Relaxed structures from a DFT study of interstitial Pd in B4C (Cm)

They can include metastable forms and reference structures, such as a clean host or a free molecule. Learned potentials proposed many of the starting structures, and made any amorphous part.

A periodic cell (B252C63Pd, charge +3, net moment 1 μB), relaxed in r2SCAN:
316
Lattice="1.4589 0 13.2618 -10.6971 -8.391 -4.4211 10.6971 -8.391 4.4211" pbc="T T T"
B -8.319 -9.296 -3.079
B -8.321 -7.493 -3.079
B -5.376 -9.765 -2.149
B -5.37 -7.021 -2.146
B -4.499 -11.186 -1.632
B -8.879 -8.393 -1.634
B -4.498 -5.595 -1.626
B -6.293 -11.188 -1.52
B -6.296 -5.595 -1.518
C -5.243 -8.39 -1.324
B -6.589 -8.4 -0.852
B -2.219 -11.189 -0.844
B -2.21 -5.596 -0.841
C -7.929 -8.395 -0.35
C -3.556 -11.186 -0.337
C -3.551 -5.595 -0.338
C -2.646 -13.984 -0.025
B -0.015 -11.184 0.002
B -4.375 -8.39 -0.003
C -2.644 -8.389 -0.022
B 0.002 -5.597 0.002
C -2.644 -2.799 -0.024
B 0.852 -15.355 0.53
B 0.856 -12.619 0.529
B -3.505 -12.549 0.523
B -7.875 -9.753 0.515
B -3.505 -9.827 0.524
B 0.865 -9.746 0.527
B -7.892 -7.035 0.503
B -3.502 -6.954 0.522
B 0.875 -7.031 0.524
B -3.5 -4.235 0.52
B 0.875 -4.164 0.523
B 0.859 -1.447 0.53
B -1.996 -14.885 1.345
B -1.996 -13.084 1.344
B 2.378 -12.089 1.343
B -6.367 -10.287 1.338
B 2.38 -10.286 1.343
B -1.996 -9.286 1.347
B -1.992 -7.487 1.347
B -6.386 -6.497 1.319
B 2.393 -6.497 1.332
B 2.394 -4.697 1.331
B -1.987 -3.699 1.341
B -1.998 -1.901 1.342
B -0.583 -15.881 1.44
B -0.58 -12.092 1.437
B -0.577 -10.275 1.436
B -4.949 -9.3 1.428
B -4.954 -7.476 1.428
B -0.563 -6.503 1.439
B -0.562 -4.688 1.437
B -0.579 -0.915 1.439
B -7.83 -7.023 2.247
B 0.939 -15.362 2.272
B -3.432 -12.564 2.271
B 0.94 -12.609 2.271
B 5.326 -12.56 2.278
B -7.808 -9.774 2.261
B -3.431 -9.816 2.273
B 0.945 -9.766 2.273
B 5.323 -9.816 2.274
B -3.434 -6.967 2.275
B 0.963 -7.018 2.267
B 5.323 -6.97 2.274
B -3.427 -4.219 2.271
B 0.966 -4.173 2.265
B 5.325 -4.22 2.273
B 0.946 -1.424 2.274
B -2.558 -13.985 2.791
B 1.818 -11.188 2.787
B -2.562 -8.389 2.797
B 6.197 -8.393 2.791
B 1.847 -5.596 2.778
B -2.554 -2.796 2.79
B 0.021 -11.186 2.905
B -4.365 -8.4 2.892
B 4.403 -8.395 2.903
B 0.069 -5.594 2.89
C 1.066 -13.985 3.087
C -3.3 -11.186 3.097
C 5.453 -11.19 3.1
C -7.709 -8.397 3.075
C 1.091 -8.389 3.095
C -3.255 -5.588 3.109
C 5.459 -5.594 3.094
C 1.102 -2.803 3.09
B -9.055 -8.393 3.55
B -0.255 -8.414 3.549
B -4.64 -5.605 3.467
B -0.244 -2.763 3.536
B -0.276 -13.983 3.565
B -4.646 -11.221 3.554
B 4.108 -11.179 3.571
B 8.475 -8.391 3.577
B 4.119 -5.595 3.571
C -6.021 -5.597 3.991
C -1.611 -13.983 4.081
C -5.983 -11.209 4.074
C 2.767 -11.186 4.072
C -1.593 -8.398 4.076
C 7.139 -8.393 4.085
C 2.781 -5.596 4.078
C -1.578 -2.773 4.063
B 1.935 -13.985 4.404
C 3.669 -13.986 4.381
B -2.433 -11.19 4.416
C -0.7 -11.185 4.395
B 6.321 -11.191 4.42
B -6.884 -8.448 4.403
C -5.126 -8.44 4.37
B 1.956 -8.392 4.416
C 3.686 -8.395 4.392
B 10.676 -8.399 4.426
B -2.303 -5.578 4.374
C -0.614 -5.587 4.38
B 6.321 -5.595 4.418
B 1.959 -2.798 4.413
C 3.687 -2.796 4.391
B -1.562 -12.626 4.941
B 2.807 -12.545 4.925
B -5.962 -9.87 4.93
B -1.554 -9.754 4.945
B 2.821 -9.829 4.938
B 7.191 -9.753 4.944
B -6.073 -6.991 4.874
B -1.465 -7.045 4.925
B 2.836 -6.957 4.939
B 7.193 -7.03 4.945
B 2.832 -4.237 4.937
B -1.463 -4.117 4.917
B 4.313 -13.085 5.742
B -4.536 -7.688 5.727
B -0.054 -15.88 5.758
B 1.359 -14.893 5.835
B 1.36 -13.075 5.836
B -0.055 -12.084 5.759
B -0.047 -10.286 5.765
B -4.447 -9.37 5.785
B 4.331 -9.297 5.759
B -7.443 -7.518 5.85
B 4.339 -7.498 5.76
B 0.02 -6.484 5.759
Pd -4.609 -5.652 5.84
B 0.013 -4.697 5.751
B 4.337 -3.695 5.758
B 1.378 -1.891 5.847
B -0.045 -0.897 5.763
B -3.004 -12.102 5.853
B 5.748 -12.105 5.852
B -2.991 -10.298 5.858
B 5.75 -10.283 5.853
B -7.401 -9.335 5.851
B 1.378 -9.298 5.85
B 1.41 -7.488 5.854
B 5.752 -6.504 5.852
B -2.736 -6.43 5.876
B 5.751 -4.687 5.852
B -2.8 -4.636 5.86
B 1.406 -3.696 5.851
B -1.485 -12.613 6.693
B 2.87 -12.557 6.671
B -5.895 -9.863 6.705
B -1.484 -9.768 6.696
B 2.893 -9.811 6.686
B 7.268 -9.764 6.692
B -1.387 -7.032 6.717
B 2.911 -6.971 6.689
B 7.266 -7.015 6.693
B 2.907 -4.223 6.688
B -1.39 -4.133 6.72
B -5.997 -7.039 6.754
B 3.717 -13.988 7.15
B -0.613 -11.19 7.211
B -5.03 -8.449 7.235
B 3.774 -8.395 7.206
B -0.512 -5.586 7.227
B 3.77 -2.801 7.203
B 1.942 -13.986 7.306
B -2.407 -11.194 7.329
B 6.345 -11.184 7.317
B -6.844 -8.455 7.343
B 1.979 -8.391 7.327
B 10.718 -8.393 7.328
B 6.344 -5.596 7.325
B 1.976 -2.802 7.325
B -2.276 -5.572 7.377
C -1.362 -13.983 7.516
C -5.745 -11.214 7.528
C 3.006 -11.189 7.507
C -1.346 -8.395 7.531
C 7.402 -8.392 7.516
C 3.049 -5.596 7.505
C -1.336 -2.778 7.533
C -5.781 -5.592 7.616
B 1.658 -11.187 7.979
B -2.691 -8.418 8.016
B 6.056 -8.37 7.977
B 1.728 -5.597 8.02
C 0.33 -11.188 8.503
C -4.046 -8.394 8.487
C 4.72 -8.386 8.497
C 0.39 -5.594 8.525
B -0.499 -13.984 8.837
C 1.234 -13.987 8.81
B -4.862 -11.195 8.841
C -3.131 -11.191 8.815
C 5.61 -11.169 8.803
B 3.845 -11.15 8.832
C -7.53 -8.409 8.825
C 1.253 -8.392 8.819
B 8.266 -8.387 8.837
C 9.999 -8.387 8.817
C -3.096 -5.588 8.824
B 3.897 -5.6 8.838
C 5.628 -5.598 8.819
C 1.252 -2.799 8.821
B -0.475 -8.394 8.851
B -4.852 -5.594 8.882
B -0.473 -2.793 8.854
B 4.672 -12.604 9.298
B 0.366 -15.422 9.363
B -3.989 -12.628 9.366
B 0.375 -12.549 9.362
B -3.989 -9.759 9.364
B 0.387 -9.831 9.37
B 9.148 -9.818 9.363
B 4.751 -9.729 9.357
B -3.982 -7.038 9.364
B 0.399 -6.958 9.374
B 4.767 -7.031 9.366
B 9.135 -6.95 9.363
B 0.398 -4.233 9.375
B 4.764 -4.171 9.366
B -3.979 -4.149 9.368
B 0.385 -1.358 9.373
B 1.862 -14.888 10.182
B 1.874 -13.088 10.184
B -2.482 -12.086 10.182
B 6.306 -11.937 10.157
B -2.479 -10.285 10.183
B 6.26 -10.225 10.201
B 1.887 -9.285 10.189
B 1.901 -7.494 10.192
B -2.472 -6.498 10.188
B 6.274 -6.495 10.187
B -2.473 -4.691 10.191
B 6.273 -4.699 10.188
B 1.899 -3.702 10.194
B 1.88 -1.915 10.19
B -1.072 -14.893 10.271
B -1.069 -13.074 10.271
B 3.286 -12.083 10.272
B -5.435 -10.28 10.271
B 3.308 -10.261 10.273
B -1.057 -9.299 10.277
B 7.708 -9.285 10.275
B -1.05 -7.482 10.277
B 7.694 -7.479 10.273
B -5.432 -6.509 10.281
B 3.321 -6.508 10.273
B 3.319 -4.693 10.274
B -1.051 -3.709 10.277
B -1.057 -1.892 10.28
B 0.438 -15.41 11.115
B 0.445 -12.561 11.114
B 0.457 -9.815 11.119
B 9.217 -9.804 11.115
B 4.821 -9.737 11.125
B 0.463 -6.968 11.12
B 4.836 -7.015 11.114
B 9.21 -6.963 11.113
B 0.46 -4.224 11.122
B 4.833 -4.185 11.114
B 0.456 -1.376 11.121
B 4.743 -12.564 11.175
B 1.304 -13.987 11.629
B 5.7 -11.153 11.648
B 1.334 -8.391 11.638
B 10.083 -8.385 11.631
B 5.712 -5.598 11.634
B 1.33 -2.802 11.64
B -0.483 -13.985 11.742
B -0.461 -8.389 11.749
B 8.29 -8.385 11.748
B 3.913 -5.601 11.741
B -0.463 -2.802 11.749
B 3.879 -11.145 11.76
C 0.582 -11.189 11.939
C 4.958 -8.381 11.947
C 0.592 -5.597 11.945
B 8.017 -11.154 12.443
B 3.618 -8.365 12.437
B 7.993 -5.596 12.418
B 3.613 -2.836 12.442
B 3.552 -13.995 12.453
C 2.224 -13.989 12.936
C 6.664 -11.185 12.916
C 2.277 -8.392 12.926
C 11.018 -8.392 12.929
C 6.656 -5.596 12.925
C 2.272 -2.8 12.929
C 3.177 -11.179 13.242
C 7.568 -8.389 13.236
C 3.194 -5.598 13.231
B 5.837 -8.389 13.263
B 6.71 -9.822 13.788
B 6.706 -6.955 13.787
B 8.219 -9.294 14.606
B 8.214 -7.493 14.604
B 5.266 -13.071 14.704
B 5.264 -9.303 14.694
B 5.267 -7.486 14.694
B 5.268 -3.707 14.694
C 11.277 -8.392 16.361

A periodic cell (B96C24Pd, charge +2, net moment 2 μB), relaxed in r2SCAN with forces of up to 0.20 eV/Å left:
121
Lattice="-4.8622 0 8.8409 -8.7521 -5.594 -0.0004 8.7521 -5.594 0.0004" pbc="T T T"
C -2.662 -8.421 0.002
B -4.383 -2.824 0.029
C -2.663 -2.805 0.002
B 4.369 -2.815 0.029
B -0.008 -0.021 0.01
B 0.002 -5.616 0.054
B 0.858 -9.771 0.53
B 0.875 -7.057 0.532
B -3.517 -6.974 0.549
B -3.514 -4.255 0.549
B 0.875 -4.172 0.533
B 0.859 -1.457 0.529
B 5.234 -6.975 0.556
B 5.238 -4.254 0.555
B -6.387 -6.517 1.34
B -6.386 -4.715 1.34
B 2.385 -4.714 1.349
B -0.588 -10.298 1.44
B -2.006 -9.31 1.364
B -2 -7.512 1.362
B 2.384 -6.517 1.351
B -2 -3.72 1.363
B -2.008 -1.921 1.363
B -0.588 -0.93 1.441
B -4.96 -7.498 1.455
B 3.797 -7.504 1.452
B -0.57 -6.525 1.458
B -0.57 -4.702 1.457
B -4.96 -3.728 1.457
B 3.798 -3.723 1.454
B 0.927 -9.779 2.272
B -3.437 -6.987 2.294
B 0.952 -7.035 2.274
B -3.436 -4.241 2.292
B 0.95 -4.192 2.276
B 5.314 -4.239 2.295
B -3.44 -1.393 2.296
B 0.927 -1.448 2.27
B -2.566 -8.409 2.812
B -6.976 -5.614 2.752
B 1.829 -5.614 2.789
B -2.568 -2.816 2.813
B -4.364 -8.417 2.92
B -8.749 -5.616 2.911
B 0.053 -5.613 2.911
B -4.365 -2.812 2.921
C 1.073 -8.404 3.093
C -3.266 -5.612 3.115
C 5.454 -5.613 3.113
C 1.07 -2.823 3.093
B -0.277 -8.439 3.542
B -4.64 -5.615 3.526
B -0.28 -2.789 3.542
B 4.106 -5.613 3.56
C -6.025 -5.611 4.017
C -1.599 -8.425 4.086
C 2.77 -5.616 4.081
C -1.601 -2.804 4.087
C -5.108 -8.433 4.396
B 1.896 -8.371 4.426
C -9.462 -5.614 4.41
B -2.34 -5.616 4.399
C -0.639 -5.614 4.397
B 1.898 -2.859 4.423
C -5.105 -2.796 4.399
B -2.439 -0.021 4.432
B -1.487 -7.071 4.935
B -6.042 -7.009 4.895
B 2.803 -4.275 4.949
B -6.037 -4.216 4.896
B -1.488 -4.16 4.935
B -1.567 -9.772 4.961
B 2.802 -6.955 4.95
B -1.566 -1.457 4.959
B -4.448 -9.378 5.798
B -4.392 -7.675 5.754
B -8.823 -6.516 5.782
B -0.016 -6.503 5.777
Pd -4.644 -5.622 5.846
B -8.823 -4.716 5.781
B -0.015 -4.73 5.774
B -4.399 -3.561 5.76
B -4.447 -1.855 5.796
B -3.002 -10.308 5.87
B -7.421 -7.527 5.866
B 1.373 -7.483 5.867
B -2.83 -6.582 5.87
B -2.831 -4.644 5.868
B -7.421 -3.7 5.868
B 1.374 -3.743 5.867
B -3.003 -0.917 5.871
B -1.498 -9.784 6.714
B -1.42 -7.054 6.727
B 2.865 -6.963 6.714
B 2.865 -4.265 6.712
B -1.419 -4.173 6.727
B -1.497 -1.444 6.712
B -5.981 -7.048 6.778
B -5.976 -4.175 6.776
B -5.018 -8.447 7.241
B -9.387 -5.614 7.229
B -0.552 -5.614 7.24
B -5.018 -2.78 7.243
B -11.174 -5.614 7.34
B -6.825 -8.46 7.358
B -2.322 -5.614 7.365
B -6.826 -2.769 7.359
C -1.353 -8.417 7.548
C 3.009 -5.614 7.538
C -1.35 -2.81 7.546
C -5.778 -5.61 7.625
B -2.7 -8.428 8.022
B -7.143 -5.615 8.021
B -2.697 -2.803 8.021
B 1.688 -5.616 8.065
C -4.05 -8.413 8.505
C -8.465 -5.614 8.531
C 0.348 -5.615 8.547
C -4.047 -2.814 8.505
C -11.898 -5.614 8.82
C -3.112 -5.614 8.825

A periodic cell (B96C24Pd, charge -2, net moment 2 μB), relaxed in r2SCAN with forces of up to 0.17 eV/Å left:
121
Lattice="-4.8622 0 8.8409 -8.7521 -5.594 -0.0004 8.7521 -5.594 0.0004" pbc="T T T"
B -8.747 -5.592 0.016
B 0.944 -7.049 0.443
B 0.879 -9.757 0.539
B -3.479 -6.945 0.514
B 5.257 -6.926 0.495
B -3.512 -4.202 0.503
B 5.278 -4.221 0.502
B 0.935 -4.143 0.5
B 0.885 -1.435 0.545
B 2.459 -6.49 1.249
B -0.531 -4.615 1.205
B -1.986 -3.637 1.243
B -1.971 -9.291 1.338
B -1.954 -7.498 1.332
B 2.44 -4.687 1.292
B -1.991 -1.865 1.333
B -0.559 -10.279 1.441
B -4.938 -7.492 1.412
B 3.834 -7.459 1.379
B -6.366 -6.503 1.373
B -0.474 -6.526 1.372
B -6.376 -4.692 1.361
B -4.967 -3.668 1.403
B 3.84 -3.7 1.398
B -0.563 -0.902 1.441
B 1.107 -7.123 2.148
B -3.439 -6.988 2.241
B 5.317 -6.938 2.249
B -3.484 -4.179 2.231
B 1.021 -4.193 2.249
B 0.934 -9.767 2.307
B 5.34 -4.204 2.255
B 0.927 -1.452 2.31
B 1.962 -5.616 2.713
B -2.525 -8.39 2.79
B -6.927 -5.601 2.811
B -2.569 -2.735 2.792
B -4.343 -8.39 2.878
B 0.343 -5.877 2.949
B -8.729 -5.594 2.914
B -4.364 -2.774 2.883
C -3.457 -5.606 2.981
C 1.053 -8.409 3.083
C 5.475 -5.573 3.082
Pd -1.334 -4.897 3.092
C 1.019 -2.842 3.12
B 4.153 -5.581 3.591
B -0.253 -7.945 3.72
B -4.635 -5.564 3.742
B -0.338 -3.113 3.704
C -1.64 -8.429 4.1
C -6.018 -5.576 4.133
C 2.818 -5.597 4.083
C -1.677 -2.656 4.133
C -0.252 -6.419 4.28
B -2.435 -11.157 4.432
C -5.081 -8.384 4.381
B 1.929 -8.377 4.408
C -9.447 -5.564 4.407
C -5.082 -2.783 4.4
B 1.93 -2.8 4.409
B -2.764 -5.576 4.505
B -1.567 -9.738 4.931
B -1.672 -7.032 4.887
B 2.812 -4.229 4.936
B -5.95 -6.953 4.951
B 2.826 -6.956 4.95
B -5.965 -4.211 4.968
B -1.683 -4.018 5.014
B -1.563 -1.356 4.955
B -4.434 -9.288 5.758
B -4.44 -7.506 5.775
B -8.801 -6.467 5.769
B 0.043 -6.442 5.807
B -8.808 -4.667 5.766
B -0.085 -4.582 5.811
B -4.459 -3.668 5.804
B -4.421 -1.885 5.779
B -3.005 -10.261 5.86
B -7.381 -7.473 5.853
B 1.407 -7.469 5.922
B -3.039 -6.499 5.882
B -3.078 -4.632 5.894
B -7.39 -3.673 5.868
B 1.37 -3.682 5.868
B -3.002 -0.875 5.874
B -1.487 -9.742 6.689
B -10.235 -6.979 6.699
B -5.866 -6.975 6.684
B -1.479 -6.995 6.655
B 2.914 -6.959 6.708
B -5.876 -4.203 6.709
B 2.888 -4.221 6.688
B -1.512 -4.129 6.7
B -4.993 -8.401 7.204
B -9.359 -5.567 7.213
B -0.623 -5.551 7.184
B -4.982 -2.783 7.232
B -6.772 -8.386 7.323
B -11.158 -5.572 7.343
B -2.411 -5.575 7.304
B -6.764 -2.784 7.338
C -1.339 -8.36 7.5
C -5.717 -5.606 7.494
C 3.032 -5.586 7.528
C -1.332 -2.755 7.523
B -2.684 -8.394 7.94
B 1.665 -5.597 7.934
B -7.049 -5.567 8.002
B -2.674 -2.773 7.977
C -4.014 -8.428 8.46
C -8.396 -5.57 8.495
C 0.337 -5.572 8.476
C -4.005 -2.773 8.492
B -9.213 -8.378 8.828
C -7.484 -8.386 8.805
B -0.483 -8.363 8.812
C -11.875 -5.589 8.836
B -4.813 -5.613 8.786
C -3.075 -5.595 8.769
C -7.517 -2.748 8.789

A periodic cell (B96C24Pd, charge +2), relaxed in HSE06 with forces of up to 0.11 eV/Å left:
121
Lattice="-4.8622 0 8.8409 -8.7521 -5.594 -0.0004 8.7521 -5.594 0.0004" pbc="T T T"
C -2.674 -8.416 0.012
B -0.005 -5.617 0.048
B -4.377 -2.819 0.023
B 4.369 -2.808 0.035
B -0.007 -0.022 0.006
B 0.855 -9.772 0.527
B 0.873 -7.055 0.526
B 5.243 -6.978 0.55
B -3.52 -4.252 0.549
B 0.876 -4.176 0.53
B 0.859 -1.453 0.527
B -3.53 -6.971 0.562
B 5.238 -4.247 0.559
B -6.392 -6.51 1.342
B 2.385 -6.52 1.345
B -6.39 -4.711 1.34
B 2.383 -4.717 1.349
B -0.592 -10.295 1.436
B -2.013 -9.303 1.369
B -2.008 -7.504 1.368
B 3.803 -7.503 1.447
B -2 -3.723 1.359
B -2.005 -1.924 1.354
B -0.589 -0.927 1.436
B -4.968 -7.497 1.46
B -0.566 -6.525 1.46
B -0.566 -4.706 1.454
B -4.959 -3.722 1.454
B 3.795 -3.722 1.454
B 0.923 -9.78 2.27
B -3.445 -6.981 2.305
B 0.953 -7.041 2.272
B -3.435 -4.237 2.287
B 0.952 -4.195 2.269
B 5.31 -4.235 2.297
B -3.434 -1.394 2.289
B 0.926 -1.441 2.265
B -2.572 -8.402 2.818
B -6.977 -5.611 2.759
B 1.832 -5.621 2.784
B -2.563 -2.814 2.804
B -4.376 -8.418 2.919
B -8.754 -5.612 2.907
B 0.066 -5.614 2.905
B -4.356 -2.814 2.916
C 1.079 -8.409 3.1
C -3.27 -5.598 3.122
C 5.451 -5.611 3.108
C 1.063 -2.825 3.077
B -0.286 -2.774 3.523
B -0.273 -8.432 3.551
B -4.632 -5.634 3.592
B 4.103 -5.627 3.563
C -6.037 -5.615 4.018
C -1.603 -8.408 4.094
C 2.763 -5.635 4.081
C -1.601 -2.785 4.082
C -5.148 -8.473 4.386
B 1.922 -8.401 4.427
C -9.47 -5.604 4.41
B -2.301 -5.585 4.372
C -0.617 -5.601 4.39
B 1.867 -2.86 4.416
C -5.08 -2.809 4.404
B -2.442 -0.013 4.429
B -1.462 -7.05 4.935
B -6.088 -7.002 4.91
B 2.813 -6.978 4.948
B 2.78 -4.292 4.94
B -5.99 -4.249 4.917
B -1.471 -4.133 4.93
B -1.566 -9.765 4.96
B -1.575 -1.442 4.955
B -4.638 -7.728 5.742
B -4.376 -3.589 5.748
B -4.463 -9.389 5.793
B -8.844 -6.51 5.781
B 0.01 -6.503 5.779
B -8.82 -4.715 5.782
B -0.015 -4.727 5.764
B -4.441 -1.871 5.784
B -3.005 -10.303 5.865
B -7.459 -7.534 5.863
B 1.395 -7.502 5.861
B -2.694 -6.39 5.881
Pd -4.546 -5.754 5.896
B -2.826 -4.613 5.858
B -7.396 -3.722 5.863
B 1.364 -3.741 5.865
B -3.011 -0.913 5.864
B -1.502 -9.776 6.708
B -1.39 -7.038 6.727
B 2.882 -6.987 6.708
B 2.846 -4.284 6.713
B -1.403 -4.148 6.733
B -1.509 -1.43 6.708
B -6.017 -7.052 6.761
B -5.926 -4.218 6.754
B -5.048 -8.472 7.249
B -9.398 -5.607 7.227
B -0.525 -5.598 7.242
B -4.987 -2.797 7.229
B -11.183 -5.607 7.337
B -6.799 -2.799 7.348
B -6.853 -8.462 7.361
B -2.286 -5.573 7.392
C -1.356 -8.404 7.542
C 3.014 -5.635 7.529
C -1.339 -2.791 7.545
C -5.825 -5.608 7.642
B -2.705 -8.43 8.021
B -2.686 -2.791 8.026
B -7.167 -5.627 8.099
B 1.697 -5.629 8.064
C -4.061 -8.411 8.494
C -8.505 -5.614 8.542
C -4.038 -2.815 8.507
C 0.359 -5.608 8.554
C -11.902 -5.609 8.822
C -3.112 -5.605 8.831
C -7.516 -2.814 8.836

A periodic cell (B96C24Pd, charge +1, net moment 1 μB), relaxed in HSE06 with forces of up to 0.23 eV/Å left:
121
Lattice="-4.8622 0 8.8409 -8.7521 -5.594 -0.0004 8.7521 -5.594 0.0004" pbc="T T T"
B 0.862 -9.728 0.508
B 0.861 -7.054 0.507
B 5.257 -6.956 0.514
B -3.422 -6.942 0.469
B -3.496 -4.231 0.513
B 0.83 -4.19 0.488
B 5.331 -4.25 0.471
B 0.832 -1.405 0.489
B -1.958 -9.277 1.326
B -1.957 -7.51 1.322
B -6.339 -6.308 1.31
B 2.402 -4.883 1.306
B -2 -3.699 1.335
B -1.996 -1.9 1.334
B -0.565 -10.254 1.413
B 3.819 -7.495 1.427
B -4.803 -7.155 1.376
B 2.361 -6.585 1.36
B -0.568 -6.524 1.415
B -0.588 -4.705 1.417
B -6.391 -4.606 1.358
B 3.952 -4.029 1.378
B -4.936 -3.687 1.429
B -0.586 -0.885 1.42
Pd 2.442 -2.802 1.637
B -3.364 -9.833 2.27
B 0.918 -9.732 2.27
B 0.916 -7.047 2.269
B 5.328 -6.966 2.266
B -7.884 -6.943 2.306
B -3.365 -6.946 2.268
B -3.426 -4.22 2.264
B 0.867 -4.244 2.302
B -2.527 -8.389 2.779
B 1.788 -5.647 2.798
B -6.962 -5.539 2.799
B -2.564 -2.797 2.784
B -4.295 -8.387 2.897
B -0.006 -5.634 2.907
B -8.756 -5.549 2.907
B -4.347 -2.795 2.896
C 1.065 -8.389 3.109
C -3.271 -5.583 3.102
C 5.48 -5.602 3.104
C 1.03 -2.792 3.15
B -4.632 -5.594 3.546
B -0.27 -8.392 3.598
B 4.12 -5.596 3.551
B -0.328 -2.8 3.563
C -1.611 -8.391 4.087
C -5.979 -5.587 4.055
C 2.771 -5.599 4.055
C -1.644 -2.796 4.091
B -6.815 -8.391 4.445
C -5.057 -8.391 4.383
B -11.175 -5.597 4.427
C -9.46 -5.583 4.398
B -2.424 -5.591 4.427
C -0.711 -5.606 4.397
B -6.799 -2.797 4.412
C -5.074 -2.797 4.382
B -1.562 -9.749 4.946
B -5.927 -6.952 4.922
B -1.564 -7.033 4.945
B 2.827 -6.956 4.93
B -5.927 -4.231 4.928
B -1.559 -4.16 4.949
B 2.822 -4.237 4.923
B -1.56 -1.434 4.949
B -4.422 -9.294 5.745
B -4.419 -7.495 5.741
B -4.425 -3.699 5.747
B -4.422 -1.902 5.746
B -2.998 -10.276 5.848
B -7.371 -7.476 5.849
B 1.38 -7.479 5.841
B -8.804 -6.494 5.759
B -0.054 -6.5 5.754
B -8.803 -4.694 5.753
B -0.049 -4.701 5.755
B -7.375 -3.703 5.841
B -3 -6.5 5.851
B -2.998 -4.684 5.853
B 1.378 -3.707 5.852
B -3.001 -0.903 5.856
B -1.482 -9.761 6.689
B -5.85 -6.967 6.667
B -1.485 -7.019 6.688
B 2.899 -6.966 6.675
B -5.857 -4.221 6.672
B -1.479 -4.173 6.691
B 2.9 -4.218 6.669
B -1.482 -1.419 6.691
B -4.98 -8.39 7.184
B -9.36 -5.589 7.202
B -0.607 -5.599 7.202
B -4.996 -2.798 7.18
B -6.76 -8.388 7.307
B -11.159 -5.582 7.318
B -2.406 -5.602 7.319
B -6.78 -2.796 7.313
C -1.346 -8.39 7.515
C -5.71 -5.601 7.489
C 3.045 -5.585 7.49
C -1.336 -2.795 7.511
B -7.059 -5.564 7.935
B 1.696 -5.625 7.934
B -2.696 -8.39 7.968
B -2.693 -2.796 7.974
C -4.041 -8.391 8.472
C -8.384 -5.567 8.466
C 0.37 -5.62 8.465
C -4.058 -2.795 8.466
B -4.872 -11.161 8.821
B -9.221 -8.393 8.834
C -7.466 -8.393 8.797
C -11.905 -5.568 8.798
B -4.876 -5.622 8.82
C -3.159 -5.622 8.795
B -9.228 -2.797 8.831
C -7.504 -2.797 8.81

A periodic cell (B96C24Pd), relaxed in HSE06:
121
Lattice="-4.8622 0 8.8409 -8.7521 -5.594 -0.0004 8.7521 -5.594 0.0004" pbc="T T T"
B 0.857 -9.729 0.508
B 0.86 -7.053 0.508
B 5.253 -6.955 0.513
B -3.424 -6.942 0.48
B -3.496 -4.233 0.512
B 0.817 -4.18 0.492
B 5.331 -4.247 0.479
B 0.819 -1.412 0.493
B -1.956 -9.279 1.33
B -1.956 -7.504 1.328
B 2.354 -6.583 1.349
B -6.304 -6.305 1.305
B 2.451 -4.886 1.304
B -6.398 -4.608 1.347
B -2.003 -3.698 1.338
B -2.003 -1.898 1.335
B -0.567 -10.259 1.415
B 3.812 -7.497 1.421
B -4.802 -7.227 1.39
B -0.567 -6.52 1.416
B -0.59 -4.704 1.423
B 3.953 -3.961 1.39
B -4.94 -3.689 1.423
B -0.59 -0.887 1.426
Pd 2.327 -2.799 1.499
B 0.918 -9.737 2.265
B -7.887 -6.958 2.313
B 0.918 -7.044 2.264
B 5.319 -6.965 2.264
B -3.368 -6.947 2.27
B -3.431 -4.221 2.262
B 0.864 -4.228 2.314
B 5.385 -4.24 2.27
B -2.525 -8.39 2.781
B 1.794 -5.637 2.784
B -6.958 -5.549 2.783
B -2.574 -2.796 2.783
B -4.305 -8.391 2.869
B -8.752 -5.56 2.906
B 0 -5.628 2.906
B -4.355 -2.797 2.89
C 1.065 -8.39 3.101
C -3.267 -5.585 3.104
C 5.485 -5.602 3.106
C 1.004 -2.796 3.195
B -4.635 -5.605 3.523
B 4.117 -5.581 3.523
B -0.269 -8.392 3.589
B -0.334 -2.797 3.626
C -5.977 -5.588 4.048
C 2.774 -5.598 4.048
C -1.606 -8.391 4.09
C -1.671 -2.796 4.095
B -6.806 -8.391 4.448
C -5.06 -8.388 4.373
B -11.172 -5.602 4.429
C -9.458 -5.583 4.399
B -2.42 -5.588 4.428
C -0.705 -5.603 4.399
B -6.802 -2.798 4.405
C -5.077 -2.796 4.377
B -1.56 -9.752 4.946
B -5.924 -6.951 4.921
B -1.557 -7.03 4.944
B 2.824 -6.955 4.921
B -5.926 -4.233 4.92
B 2.83 -4.236 4.919
B -1.565 -4.155 4.957
B -1.563 -1.439 4.957
B -4.415 -9.291 5.738
B -4.415 -7.493 5.737
B -4.426 -3.697 5.744
B -4.425 -1.9 5.742
B -2.995 -10.28 5.846
B 1.375 -7.479 5.832
B -8.803 -6.499 5.763
B -2.995 -6.501 5.846
B -0.052 -6.493 5.754
B -8.805 -4.697 5.752
B -0.05 -4.692 5.762
B -7.377 -3.706 5.833
B -7.363 -7.479 5.854
B -3 -4.686 5.856
B 1.389 -3.706 5.856
B -3 -0.907 5.859
B -1.483 -9.765 6.689
B -5.844 -6.967 6.668
B -1.482 -7.016 6.687
B 2.892 -6.966 6.665
B -5.861 -4.22 6.665
B -1.485 -4.164 6.703
B 2.909 -4.219 6.666
B -1.483 -1.43 6.702
B -4.971 -8.39 7.178
B -9.359 -5.593 7.202
B -0.607 -5.594 7.203
B -5.004 -2.796 7.164
B -6.745 -8.391 7.309
B -11.159 -5.586 7.32
B -2.407 -5.603 7.32
B -6.786 -2.797 7.303
C -1.348 -8.39 7.511
C -5.708 -5.599 7.489
C 3.046 -5.587 7.488
C -1.338 -2.796 7.528
B -7.056 -5.569 7.94
B 1.698 -5.62 7.94
B -2.696 -8.389 7.975
B -2.652 -2.796 8.158
C -4.089 -2.794 8.431
C -4.042 -8.39 8.473
C -8.383 -5.571 8.468
C 0.371 -5.616 8.468
B -4.87 -11.168 8.823
B -9.162 -8.393 8.82
C -7.449 -8.39 8.793
C -11.899 -5.561 8.804
B -4.869 -5.615 8.823
C -3.146 -5.625 8.804
B -9.229 -2.798 8.829
C -7.505 -2.796 8.808
